Computed values

1. reaction MoH2Cp2* → MoH2(cyclo[CCHCHCHCH])(Cp)* + H* on Mo(110) precovered with 1.1 (Cp) per nm², slab cell with a surface area of 1.75 nm²: r2SCAN+rVV10//rev-vdW-DF2 (remark: the same calculation in rev-vdW-DF2 missed its lab check on clean surfaces' barriers; it may split as it lands) Ea from the adsorbed reactant 0.98 eV
2. orthorhombic (Pca2_1) HfO₂(001) ferroelectric capacitor with Pd(111) electrodes at zero bias, 8 cation layers, mismatch taken up by straining the fcc Pd, abrupt interfaces, no domain walls, P = 0 taken at cubic fluorite: spin-polarized r2SCAN+rVV10 on geometries relaxed without spin (remark: the same calculation in HSE06 missed its lab check; the electrode is strained by up to 5.3%; an electrode reconstructed) conduction-band offset from the electrode Fermi level (P away from the interface) 2.78 eV, electron barrier height for polarization directed toward the interface 3.26 eV, φBp at the interface where P points from the electrode into the film 2.22 eV, hole barrier Φh at the interface with positive bound polarization charge 1.74 eV
3. YSi (space group Cmcm, #63), off-stoichiometric, +0.2 at.% Si: PBEsol + transition-state theory with r2SCAN vibrations (remark: the same calculation in r2SCAN missed its lab check on diffusion in compounds; a lower path may exist) -d ln D/d(1/kBT) at 300 °C, D being the net-transport (not tracer) diffusivity of Si along b 2.46 eV, log₁₀(Db / cm² s⁻¹) for net Si transport at 100 °C (non-tracer) -37.9, log₁₀(Db / cm² s⁻¹) for net Si transport at 300 °C (non-tracer) -26.6, log₁₀(Db / cm² s⁻¹) for net Si transport at 400 °C (non-tracer) -23.3
4. free-standing wurtzite (P6_3mc) ZnO(112̄0) slab with 10 cation layers, ε∥ = -2% (biaxial), no surface passivation: r2SCAN+rVV10 (remark: not checked against measurements; the k-mesh can miss a band edge) electron affinity (EA) based on the bulk conduction band edge, averaged over the top and bottom surfaces 4.97 eV
5. BN (space group F4̄3m, #216), Shockley partial with its Burgers vector at 30° to the dislocation line, slip vector 1/6⟨112⟩ on (111), dislocation line ∥ ⟨110⟩, minimum-energy core of those found, 12 Å between the two cores of the dipole: dielectric-dependent r2SCAN hybrid on r2SCAN geometries (remark: not checked against measurements; the cell has little or no gap, so it may not be converged; an electronic state is unsure) average line energy of the B- and N-terminated dislocation cores, sum of core, elastic strain and fault terms 1.586 eV/Å
6. t-ZrO₂ (space group P42/nmc) co-doped with 6.25% Y and 6.25% Gd on cation sites plus 3.12% compensating V_O per O site, relaxed lattice parameters and positions (zero stress), one Zr₂₈Y₂Gd₂O₆₂ SQS, no configurational averaging: r2SCAN+rVV10 ⟨Z*⟩ of Y 3.98 e, ⟨Z*⟩ of Zr 5.39 e, ⟨Z*⟩ of Gd 4.05 e, ⟨Z*⟩ of O -2.69 e
7. Lu2Pd2In (space group P4/mbm), r2SCAN structure: r2SCAN + Boltzmann transport with a constant mean free path (remark: not checked against measurements) transverse orbital magnetoresistance Δρ/ρ at Bλ = 100 T nm (averaged over three axes) 3.7 %, transverse orbital magnetoresistance Δρ/ρ at Bλ = 1000 T nm (averaged over three axes) 70 %, longitudinal orbital magnetoresistance Δρ/ρ at Bℓ = 100 T nm, averaged over three axes 1.0 %, longitudinal orbital magnetoresistance Δρ/ρ at Bℓ = 1000 T nm, averaged over three axes 11 %
8. the gas-phase protolysis Ir(CH2CHCH2)(CO)3 + HCl → IrCl(CO)3 + CH3CHCH2: PBE0-D3(BJ)//ωB97X-D3(BJ) (remark: the same calculation in ωB97M-V missed its lab check on transition metals' reaction enthalpies) ΔH of reaction at 298 K -50.9 kJ/mol
9. reaction 2 NH* → NH2* + N* on Hf/N-terminated HfN(100): harmonic transition-state theory on rev-vdW-DF2 (remark: this method missed its lab check on barriers; the program warned about an electronic state) log10(k_rev/s⁻¹) at 300 °C, per site at unit coverages 10.6
10. corundum-type Ga₂O₃, P replacing Ga, neutral defects at 1e20 cm⁻³: PBEsol (partly with r2SCAN force constants) + T-matrix and Boltzmann transport (remark: the same calculation in r2SCAN missed its lab check) average inverse relaxation time for phonon-defect scattering at 1.5 THz (mass term only) 0.082 ns⁻¹, average inverse relaxation time for phonon-defect scattering at 2 THz (mass term only) 0.27 ns⁻¹, average inverse relaxation time for phonon-defect scattering at 3 THz (mass term only) 1.6 ns⁻¹, average inverse relaxation time for phonon-defect scattering at 4 THz (mass term only) 8.4 ns⁻¹, average inverse relaxation time for phonon-defect scattering at 6 THz (mass term only) 29 ns⁻¹, average inverse relaxation time for phonon-defect scattering at 8 THz (mass term only) 36 ns⁻¹
11. Si substituting for Co at the coincidence interface of Si-terminated CoSi2(111) with bcc Ta(110), a single antisite atom per 1.22 nm², 5:8 in-plane cell ratio, misoriented by 24.7°, Ta strained 0.5%/-1.5%: DFT-r2SCAN (remark: this method missed its lab check; an idealized interface, with no sites tried inside the Ta; the conductor would break within itself first) Rice–Wang change in the work of separation per antisite atom on the CoSi₂ fracture surface (negative if embrittling) -1.47 eV, change in the work of separation per unit area, antisite atom on the CoSi₂ fracture surface -0.19 J/m²
12. NiSi₂ (space group Fm3̄m, #225), randomly located nitrogen interstitial defects (N_i), concentration of 2.9 per 100 host sites: r2SCAN on PBEsol geometries approximate Ni share of the projected DOS at the Fermi level 65 %, approximate Si share of the projected DOS at the Fermi level 33 %, approximate N share of the projected DOS at the Fermi level 1 %